Calculated properties

formula  symmetry  case  functional  remark  result
CrMgRbBr6(11-20) surface  P312  d_slab = 13.3 Å  DFT-PBEsol  -  VBM depth below vacuum 6.2 eV
CdZn6S7  C2  -  BEEF-vdW  -  calculated largest gap near E_F 2.073 eV; calculated ε(lowest unoccupied) − ε(highest occupied) 2.073 eV
PdCeSb2  P4/nmm  neutral vacant palladium site, supercell of 32 atoms  hybrid DFT (HSE06)  -  mean density of states in a window of roughly ±0.4 eV centred on E_F 0.721 states/eV per atom
CsHSe  -  (100) film, thickness t ≈ 10 Å (ordered-cell indices), Tl substitution at the outermost Cs sites  hybrid DFT (HSE06)  -  calculated band gap E_g 2.9 eV
2H-BaNiO3  P63/mmc  Se substituting for Ni, 1 in 6  DFT-PBEsol  -  total spin magnetic moment of the cell 2 μB; max. atomic spin moment m_s 0.657 μB
Y6N5F  C2/m  -  DFT-PBEsol  -  bulk modulus 152 GPa
NbCrSrBaO6  F-43m  -  MACE-MPA-0 (machine-learned potential)  not the ground state  Hill shear modulus 88.11 GPa; modulus of elasticity (Hill average) 222.9 GPa; highest phonon frequency at q = 0 for the cell used in the calculation 780.5 cm^-1; ν (Hill average) 0.265; aggregate compressional wave velocity V_P 6.884 km/s; aggregate shear-wave velocity V_S 3.892 km/s
AlZnRhIr(110) surface  F-43m  d_slab = 4.2 Å  hybrid DFT (HSE06)  -  work function Φ 4.8 eV
AlZn3Sc2  P6_3/mmc  neutral aluminum antisite on the scandium site, supercell of 36 atoms  DFT (r2SCAN)  -  average outward movement of the atoms coordinating the defect site 0.000 angstrom; maximum host-atom displacement 0.107 angstrom
thortveitite-type In2Si2O7  -  substitutional tungsten impurity at the indium site, sublattice concentration 1/6  DFT (r2SCAN)  doubtful: two programs disagree under PBEsol  max. atomic spin moment m_s 1.674 μB
InAlSi2S6  P312  -  DFT (r2SCAN)  -  electron effective mass m* 0.27 m_0
ZnAgYLa(110) surface  F-43m  d_slab = 10.3 Å  HSEsol  -  work function Φ 3.2 eV
SnSi7Ge8  C2  Bi substituting for Ge (site 2 of 4), 1 in 24  DFT (r2SCAN)  -  calculated largest gap near E_F 0.405 eV; calculated ε(lowest unoccupied) − ε(highest occupied) 0.000 eV
GeTe2  C2/c  (001) surface, 11.5 Å film  DFT-PBEsol  -  γ_surf 0.4 J m⁻²
Zn4Pt2La3  C2/m  -  hybrid DFT (HSE06)  -  mean density of states in a window of roughly ±0.4 eV centred on E_F 0.605 states/eV per atom
RuFe2CrTa2  C2/m  -  mBEEF  doubtful  net spin moment 0.4 μB/atom